DFT results

PBEsol gives SmZrSb [I4/mmm] a PBEsol bandgap without the f bands for the valence state in the Hubbard-I approximation of 0.0 eV.
PBEsol predicts that tetragonal BiSmPo [P4/nmm] has a PBEsol bandgap without the f bands for the valence state in the Hubbard-I approximation of 0.0 eV.